Calculated properties

1. 4H-SiC(0001) that is otherwise covered with H, reaction H(g) + CH3* → CH2* + H2(g) (abstraction by a radical) at a surface Si atom, next to an H-covered Si atom, in-plane cell area 0.98 nm²: ωB97M-V//r2SCAN+rVV10 (remark: r2SCAN+rVV10 missed its lab check on barriers) activation barrier (from the adsorbed state) 0.50 eV, transition-state energy (relative to the separated reactants) 0.54 eV, reverse barrier (from the adsorbed products) 0.63 eV, overall barrier (largest rise from any state to a later one, desorption included) 0.54 eV
2. tmeda adsorbed on Co/Si-terminated CoSi2(110), tmeda: tetramethylethylenediamine: r2SCAN+rVV10//rev-vdW-DF2 (remark: the same calculation in rev-vdW-DF2 missed its lab check on binding energies) harmonic free energy of adsorption at 10 Pa (200 °C) -0.13 eV, harmonic free energy of adsorption at 10 Pa (300 °C) 0.18 eV, harmonic free energy of adsorption at 10 Pa (400 °C) 0.48 eV
3. SiI3OCH3* dissociation into CH3O* + SiI3* on the silicon-terminated (210) surface of HfSi (b < c < a setting): RPBE//rev-vdW-DF2 (remark: the path may rise further; it probably has a faster way to split; only an estimate, as no saddle converged) energy of the transition state relative to the gas-phase reactant -0.85 eV
4. monoclinic HfO2 (P21/c), Te on O's site, charge +1, spin 1/2, on the O site with 3 Hf at a mean 2.08 Å, about C1 symmetry, nucleus: Hf with 6 O at 2.02 to 2.26 Å and 1 Te at 2.93 Å, 2.93 Å from the atom with the most spin: hybrid DFT (HSE06) (remark: this charge is never the stable one; the isotropic part lacks core polarization) principal ¹⁷⁷Hf hyperfine value (smallest in size) 10.8 MHz, principal ¹⁷⁷Hf hyperfine value (middle in size) 11.1 MHz, principal ¹⁷⁷Hf hyperfine value (largest in size) 16.3 MHz
5. alpha-Al2O3, Rh_i center, charge +2, spin 1/2, about Ci symmetry, nucleus: O with 4 Al at 1.88 to 2.08 Å and 1 Rh at 2.16 Å, 2.16 Å from the atom with the most spin, mean of 2 alike: PBEsol on HSE06 geometries isotropic ¹⁷O hyperfine coupling a -81.8 MHz, axial ¹⁷O hyperfine coupling b (A∥ = a + 2b) -21.8 MHz, quadrupole coupling eQVzz/h of ¹⁷O 1.88 MHz, net spin on the atom (in its Voronoi cell) 0.132 electrons
6. Ir(111) surface with a 1/4 ML (2×2) oxygen overlayer in fcc hollow sites, C atom (in C4CrO4; bonded to O and Cr; one of 3 alike) of reacted Cr(CO)6 (split into C4CrO4 (on Ir), CO2 (with O from the slab, with no bond to the surface) and CO (on Ir)), at a coverage of 0.98/nm²: r2SCAN ΔSCF on r2SCAN+rVV10 geometries (remark: not checked against measurements; other products may be lower) core-level C 1s binding-energy shift (relative to C bonded to O and Cr in gaseous Cr(CO)6, after adding the adsorbate-free surface's work function) -2.18 eV, initial-state part of the C 1s shift (relative to C bonded to O and Cr in gaseous Cr(CO)6, after adding the adsorbate-free surface's work function) 0.20 eV, final-state (screening) part of the C 1s shift (relative to C bonded to O and Cr in gaseous Cr(CO)6, after adding the adsorbate-free surface's work function) -2.38 eV
7. α-cristobalite SiO2(101) slab bearing 4.9 single silanols (≡Si-OH) per square nanometer of surface, band of the rock of CH3 bonded to N (mixed with the antisymmetric N-C stretch of CH3 bonded to N; the 4th highest in wavenumber of 4 such; 4 modes per cell) at the reacting site after the step O-H* + SiMe2(NMe2)2 → O-SiMe(NMe2)2* + CH4, 1.6 nm² per periodic cell: rev-vdW-DF2 (remark: not checked against measurements; the product may have lower forms) infrared intensity (per cell, field normal to the surface) 210 km/mol
8. the reaction BH2F* → BHF* + H* on Rh(100): harmonic transition-state theory on rev-vdW-DF2 (remark: this method missed its lab check on barriers; no saddle, as the path falls straight to the products; further bonds break past the saddle) log10 of the forward rate constant in s⁻¹ (200 °C) 12.2, log10 of the forward rate constant in s⁻¹ (300 °C) 12.2, log10 of the forward rate constant in s⁻¹ (400 °C) 12.2, log10 of the backward rate constant in s⁻¹ (300 °C, per site at unit coverages) 0.8, log10 of the reaction probability per collision from the gas (300 °C) -0.8
9. HF2⁻-mediated Si–O bond scission in the SiO2 model cluster Si(OSiH3)F2-OSiH3 in water, associative pathway, 6 additional explicit waters, etchant concentration 1 mol/L: r2SCAN-D4/SMD//B3LYP-D4 (remark: this method missed its lab check; the change with temperature is unreliable) log10 of the Eyring rate per bond in s⁻¹ (80 °C, 1 mol/L of etchant) 6.9
10. SiH3SiH2SiH2 adsorbed on Si-terminated PtSi(011) (axes b < a < c) precovered with 3.8 CH3 per nm², slab cell with a surface area of 1.58 nm²: rev-vdW-DF2 shortest bond from adsorbate Si to surface Si 2.35 Å, longest Si-H bond length within the adsorbate 1.50 Å, Si-Si bond length within the adsorbate 2.36 Å
11. F-43m InP containing 6.1×10²⁰ cm⁻³ of Zr_In defects (3.12% of In sites), neutral impurity centers of point symmetry -42m, periodically repeated, lattice vectors from the r2SCAN+rVV10 pristine crystal: DFT (r2SCAN) (remark: not checked against measurements; another form is close in energy, and other methods may prefer it; dopant states pin the Fermi level, so the carrier count is an estimate) change from spin-orbit coupling in the Fermi level's depth in the band (undoped host with as many electrons in rigid bands) -0.002 eV
12. the gas-phase ligand exchange SiHCl(CH3)2 + BH3 → SiH2ClCH3 + BH2CH3: PW6B95-D3(BJ)//ωB97X-D3(BJ) (remark: not checked against measurements) reaction enthalpy at 298 K -6.2 kJ/mol
13. the reaction cyclo[C(CH3)(NCH3)N(CH3)SiH]* → SiHC(CH3)(NCH3)2* on Ni(111): RPBE//rev-vdW-DF2 (remark: only an estimate, as no saddle converged; further bonds break past the saddle) activation barrier from the adsorbed reactant 1.75 eV
14. amorphous In-Zn oxide (In:Zn = 1:3), Zn atom (bonded to 4 O; 2.90 Å from the defect) at an O vacancy (charge 0; the missing O was bonded to 2 In and 2 Zn; nearest metals In at 1.5 Å, In at 2.0 Å, Zn at 2.5 Å, Zn at 2.9 Å and Zn at 3.0 Å): DFT (r2SCAN) (remark: not checked against measurements; a learned potential made the glass; includes a lasting rearrangement of the glass; with the core hole its sign may differ) initial-state Zn 1s binding-energy shift (relative to its element's mean in the defect-free film) -0.05 eV, initial-state Zn 1s binding-energy shift (relative to the same atom without the defect) 0.05 eV
15. gas-phase oxidative addition of CH4 to IrH(CO)3 to form IrH2(CH3)(CO)3: transition-state theory with Eckart tunneling on ωB97M-V//ωB97X-D3(BJ) (remark: this method missed its lab check on rates; may be far slower at low pressure) log10 of the rate constant in cm³ molecule⁻¹ s⁻¹ (100 °C, high-pressure limit) -25.8, log10 of the rate constant in cm³ molecule⁻¹ s⁻¹ (200 °C, high-pressure limit) -23.1, log10 of the rate constant in cm³ molecule⁻¹ s⁻¹ (300 °C, high-pressure limit) -21.3, log10 of the rate constant in cm³ molecule⁻¹ s⁻¹ (400 °C, high-pressure limit) -20.0
16. WCl6 adsorbed on the H-precovered (7.2 nm⁻²), Si-terminated (112) surface of tetragonal WSi2, slab cell with a surface area of 1.24 nm²: RPBE//rev-vdW-DF2 (remark: the same calculation in rev-vdW-DF2 missed its lab check on clean surfaces; the layer rearranges into a higher form than its reference, and a lower one may exist; a ligand has nearly left the adsorbed molecule; an adsorbed state may be short-lived) change in adsorption energy from the clean surface (positive if weaker) 0.63 eV